DFT results

Compound; Symmetry; Method; Remark; Crystallographic density Dx [g/cm3]
CH4; I-43m; HSE06+D3; doubtful: the pseudopotential, basis or grid may have caused an error; 0.567